Simulation summary

## a-SiO2 with an OH site density of 4.1 sites/nm², reaction O-[C4H12NSi]* + MoCl5 → O-MoCl4* + [C4H12NSi]Cl at a full inhibitor layer of bis(dimethylamino)dimethylsilane (bound by SiMe2(NMe2)2 + H* → SiC4H12N* + C2H7N; 2.1 per nm²), less one molecule per cell,, 1.45 nm² supercell, gas pressure 10 Pa
transition-state theory on r2SCAN+rVV10 results
remark: not checked against measurements; one patch of a glass that a learned potential made; the reference layer relaxed to a lower form; the slab has a lower form; with estimated vibrations
log10 of the forward prefactor in s⁻¹ at 400 °C, with the adsorbed state as the initial state: 13.2
common logarithm of the forward reaction rate coefficient (per second, from the adsorbed state) at 400 °C: -3.9

## ruthenium monoaluminide (space group #221), under [111] uniaxial tensile stress
r²SCAN results
remark: run without spin, though a magnetic state lies lower at the highest stress; past the first instability in r2SCAN
bond distance r_Ru–Al (bond with the largest elongation, ε_tensile = 30%): 3.356 angstrom

## 4H-carborundum, F substitutional on C, 4H polytype, charge 0, spin 1/2, on the quasi-cubic site of C, about Cs symmetry, nucleus: C with 4 Si at 1.87 to 1.89 Å, 4.4 Å from the atom with the most spin, mean of 2 alike
HSE06 results
smallest-magnitude principal value of the ¹³C hyperfine tensor: 29.4 MHz
principal ¹³C hyperfine coupling constant of intermediate magnitude: 29.4 MHz
¹³C hyperfine tensor eigenvalue with the largest absolute value: 34.9 MHz
core polarisation term of the ¹³C isotropic HFCC: -1.24 MHz

## monoclinic P21/c Hf0.5Zr0.5O2 co-doped with In (12.5%) and Nb (12.5%) on the cation sublattice, stress-free, Hf12Zr12In4Nb4O64 SQS supercell, one configuration
PBEsol results
mean static relative permittivity at constant strain: 21.0
smallest principal component of the clamped static dielectric tensor: 16.9
intermediate principal value of the clamped static dielectric tensor: 22.3
highest principal static relative permittivity at constant strain: 23.9

## amorphous Ga2O3 (a-Ga2O3), O atom (bonded to 3 Ga; 3.06 Å from the defect) at interstitial H (charge -1; as H on metal; nearest metals Ga at 1.5 Å, Ga at 1.9 Å, Ga at 2.9 Å, Ga at 3.2 Å and Ga at 3.3 Å)
r²SCAN results
remark: such values missed their lab check; a learned potential made the glass; usually not the lowest form at this charge
oxygen-17 quadrupolar coupling C_Q: 5.64 MHz
electric-field-gradient (EFG) asymmetry η: 0.55

## gaseous AsOI⁺, doublet, cation of: iodooxoarsenic
ωB97X-D3(BJ) results
Hirshfeld charge on As: 0.74 e
Hirshfeld charge on O: -0.21 e
Hirshfeld charge on I: 0.47 e
Hirshfeld spin population ρ_spin(As): 0.00
Hirshfeld spin population ρ_spin(O): 0.01
Hirshfeld spin population ρ_spin(I): 0.98

## gas-phase dissociative electron attachment e⁻ + ZnMe2(PMe3) → ZnMe(PMe3) + CH3⁻
PBE0-D3(BJ)//ωB97X-D3(BJ) results
remark: not checked against measurements
thermochemical threshold at 0 K: 3.09 eV

## gaseous HfMeCl3, name: trichloro(methyl)hafnium
ωB97M-V//ωB97X-D3(BJ) results
Hf 5d weight in the excess-electron MO of the relaxed anion: 64 %
Hf 6s weight in the excess-electron MO of the relaxed anion: 19 %
Cl 3p weight in the excess-electron MO of the relaxed anion: 7 %
proportion of the added electron's orbital lying outside the occupied shells of the free atoms at the optimized anion geometry: 9 %
rms radius of the added electron's orbital at the anion equilibrium geometry: 1.8 angstrom

## C (space group Fd-3m), interstitial H, net spin 0 μB at charge +1 and 1 μB at charge 0
r2SCAN + one-dimensional multiphonon theory with HSE06 coupling results
remark: from an extrapolated curve; other routes probably dominate; such values missed their lab check badly, and real capture can be far faster
electron trapping cross-section at room temperature, direct multiphonon mechanism, trap charge +1 before capture: 9.7e-24 cm²

## rupture of the Si–O linkage of Si(OSiH3)(OH)2-OSiH3 (a molecular model of SiO2) on attack by HF together with CH3COOH in water, 3 additional explicit water molecules, 1 M preassociated etchant, associative pathway
ωB97M-V/SMD//B3LYP-D4 results
remark: this method missed its lab check; the change with temperature is unreliable
overall free-energy barrier ΔG‡ (80 °C, largest climb from the reactants or any earlier minimum): 67.1 kJ mol⁻¹
log10(k_Eyring/s⁻¹) per bond at 80 °C with 1 mol/L pre-associated etchant: 2.9

## gas-phase dissociation Mg(NEt2)(OH)⁻ → Mg(OH) + NEt2⁻
ωB97M-V//ωB97X-D3(BJ) results
remark: not checked against measurements
0 K dissociation energy: 2.51 eV

## gaseous SiCl4⁺, doublet, cation of: silicon tetrachloride
ωB97X-D3(BJ) results
Hirshfeld charge on Si: 0.43 e
least positive Hirshfeld partial charge among the chlorine atoms: 0.06 e
most positive Hirshfeld charge on a single Cl atom: 0.22 e
Hirshfeld spin population ρ_spin(Si): 0.01
min. Hirshfeld spin on one Cl atom: 0.00
maximum Hirshfeld spin population on a single Cl atom: 0.50

## Cu(111) slab with a single Pt-for-Cu substitution at 2.1 Å depth
BEEF-vdW on rescaled rev-vdW-DF2 geometries results
remark: the same calculation in rev-vdW-DF2 missed its lab check on pure metals
ΔE_sub (Pt from Pt(s), Cu to Cu(s)): -0.49 eV
segregation energy relative to the equivalent site 4.1 Å below the surface (negative if this site is favored): 0.11 eV

## LiTi3S6 (lithium titanium sulfide) (space group #164), DFT-r2SCAN optimised crystal structure
r2SCAN + Boltzmann transport with a constant relaxation time results
remark: this method missed its lab check on Hall coefficients for a constant mean free path; without dispersion, so weakly bound layers or chains may lie too far apart; so anisotropic that a polycrystal's value can lie far from the mean; numerically unsure, as it hardly conducts in one direction
ordinary low-field Hall coefficient RH for B ∥ a at 295 K (negative for electrons): -12.2 ×10⁻¹⁰ m³/C
ordinary Hall coefficient R0 in the low-field limit (T = 295 K, H ∥ c, negative for electrons): -5.65 ×10⁻¹⁰ m³/C
directional mean of the ordinary Hall coefficient for ωcτ ≪ 1 at 295 K (RH < 0 for electrons): -10.0 ×10⁻¹⁰ m³/C

## HfO2 (amorphous, 6.7 surface OH per nm²), surface Hf atom (bonded to 6 O, and to N of the adsorbate; 3.8 Å below the adsorbate-free surface's top heavy atom) beside intact adsorbed benzotriazole, adsorbed at a surface density of 0.84 × 10¹⁴ per cm²
r2SCAN on r2SCAN+rVV10 geometries results
remark: one small patch, and a learned potential made the glass
Hf Bader charge (ground state): 2.60 e
final-state Bader charge of Hf, including the core-hole charge: 2.76 e

## the aqueous cleavage of the Si-O bond of Si(CH3)3-OH (a cluster model of a low-k organosilicate) by HF, 3 further explicit waters, etchant at 1 mol/L, direct path with no adduct
DLPNO-CCSD(T)/CBS//B3LYP-D4 plus ωB97M-V/SMD solvation results
remark: this method missed its lab check
overall free-energy barrier ΔG‡ (25 °C, largest climb from the reactants or any earlier minimum): 107.6 kJ mol⁻¹
log10 of the reaction rate per bond in 1/s from the Eyring equation at 25 °C with 1 M etchant: -6.1